First-principles data

Q: What does harmonic transition-state theory on rev-vdW-DF2 give for CH3CH* + O* → CH3C* + OH* on Mo(111) (remark: this method missed its lab check on barriers)?
A: The log10 of the forward rate constant in s⁻¹ (200 °C, per site at unit coverages) is 5.6, the log10 of the forward rate constant in s⁻¹ (300 °C, per site at unit coverages) is 6.8, the log10 of the forward rate constant in s⁻¹ (400 °C, per site at unit coverages) is 7.6 and the log10 of the backward rate constant in s⁻¹ (300 °C, per site at unit coverages) is 7.3.

Q: What does harmonic transition-state theory on optB88-vdW//rev-vdW-DF2 give for the ring-opening step cyclo[SiSiSi]* → SiSiSi* on the Ru(0001) surface (remark: the same calculation in rev-vdW-DF2 missed its lab check on barriers; an adsorbate's atoms are at most weakly bonded to each other)?
A: The log10 of the forward rate constant in s⁻¹ (200 °C) is 9.3, the log10 of the forward rate constant in s⁻¹ (300 °C) is 9.9, the log10 of the forward rate constant in s⁻¹ (400 °C) is 10.4 and the log10 of the backward rate constant in s⁻¹ (300 °C) is 11.0.